Calculated properties

r²SCAN on r²SCAN+rVV10 geometries predicts that a free-standing (111) film of 2 cation layers cut from monoclinic (P21/c) ZrO2 (in-plane lattice relaxed, with areas as cut, bare) (remark: not checked against measurements; the film left that phase as it relaxed, and what it became depends on the search) has a surface excess energy per unit area relative to the parent crystal, averaged over both sides of 0.901 J/m², a relative energy with the bulk monoclinic (P21/c) phase set to zero of 695.1 meV per cation and an abs. face-to-face vacuum-level offset of 0.00 eV. one-shot HSE06 on r²SCAN+rVV10 orbitals and geometries gives a substrate-free HfO2 film with a thickness of 8 cation layers, cut parallel to the (011) plane of the polar Pca21 crystal (polar axis c, at +1.5% biaxial strain, bare) (remark: not checked against measurements; includes the effect of the field from its faces' net charge; it may have no barrier to the lower form; only metastable) a surface excess energy per unit area, averaged over both sides and referenced to the equally strained crystal of 1.665 J/m² and a total energy minus that of the strain-free bulk P21/c structure of 584.2 meV per cation.